Computed values

formula  space group  case  method  remark  result
rhombohedral BTO  #160  Bi-on-Ti substitution (BiTi)  r2SCAN with HSE06 band edges  this method missed its lab check on levels  0–0 transition energy for electron capture starting from charge state 0 2.04 eV; reorganisation energy λ for electron capture by a centre of charge 0 0.88 eV; average phonon energy for electron capture in charge state 0 88 meV; lower bound on the HR factor for electron capture at charge 0 9.9; classical barrier for nonradiative electron capture in the 0 charge state 0.38 eV; emission FWHM at 300 K for electron capture in charge state 0 0.68 eV
ferroelectric orthorhombic (Pca2_1) Hf0.5Zr0.5O2(111) sandwiched between short-circuited Rh(111) electrodes  -  6 cation planes thick, ordered alloy, fcc Rh strained to fit the film, abrupt single-domain model, polarization counted from cubic fluorite, with 1/2 O removed and 1/2 N added for each outermost cation at its top interface, polarized toward the top interface, at the interface that the polarization points away from  r2SCAN+rVV10  not checked against measurements  Hf(film)–Rh(electrode) contacts per unit interface area 15.5 per nm²; shortest contact distance between film Hf and electrode Rh atoms 2.95 Å; average length of interfacial contacts between Hf atoms of the film and Rh atoms of the electrode 3.39 Å
reaction Al(C2H5)(dmap)* → Al(dmap)* + C2H5* on Al/Cu-terminated θ-CuAl2(101)  -  dmap: 1-dimethylamino-2-propoxide  RPBE//rev-vdW-DF2  -  intrinsic activation energy of the surface step, from the adsorbed reactant 1.11 eV
cubic yttria  -  N–vacancy complex (NO–VY), charge 0, spin 1, on the Y site with 6 O at a mean 2.28 Å, about C1 symmetry, nucleus: Y with 6 O at 2.18 to 2.63 Å, 3.42 Å from the atom with the most spin, mean of 2 alike  r2SCAN on HSE06 geometries  -  net unpaired spin inside the atomic Voronoi polyhedron 0.009 electrons